First-principles data

At the GGA-PBEsol level, monoclinic NaO (sodium peroxide) (space group #12) shows a one-third of the trace of the high-frequency dielectric tensor of 2.503 and a directionally averaged long-wavelength refractive index of 1.582.
At the r2SCAN+D4 level, orthorhombic Al3GaSb3As (space group #25) (remark: doubtful) shows a one-third of the trace of the high-frequency dielectric tensor of 10.91 and a directionally averaged long-wavelength refractive index of 3.304.
According to GGA-PBEsol, tetragonal LiKB2O4 (space group #82) has a one-third of the trace of the high-frequency dielectric tensor of 3.047, a directionally averaged long-wavelength refractive index of 1.745 and a birefringence Δn (n_e − n_o) of -0.011.
According to r²SCAN, rhombohedral Sn2RbCsO3 (space group #166) (pressurized to 6 GPa) (remark: doubtful) has a one-third of the trace of the high-frequency dielectric tensor of 5.135 and a directionally averaged long-wavelength refractive index of 2.266.
At the GAM level, rhombohedral CdB2GeO6 (space group #148) shows a one-third of the trace of the high-frequency dielectric tensor of 3.441, a directionally averaged long-wavelength refractive index of 1.855 and a birefringence Δn (n_e − n_o) of -0.127.
According to GGA-PBEsol, orthorhombic Zn2Cd2MgTe5 (space group #44) (remark: doubtful) has a one-third of the trace of the high-frequency dielectric tensor of 8.200, a lattice thermal conductivity at 300 K, averaged over x, y and z of 4.446 W m-1 K-1, a lattice thermal conductivity (κ_xx + κ_yy + κ_zz)/3 at 300 K with one isotope per element of 4.535 W m-1 K-1 and a directionally averaged long-wavelength refractive index of 2.864.
At the DFT-LDA level, BaHBr2 (space group P2/m) shows a one-third of the trace of the high-frequency dielectric tensor of 3.434 and a directionally averaged long-wavelength refractive index of 1.853.
At the r²SCAN level, monoclinic Ag4CaBaS4 (space group #12) (remark: doubtful) shows a one-third of the trace of the high-frequency dielectric tensor of 6.476 and a directionally averaged long-wavelength refractive index of 2.545.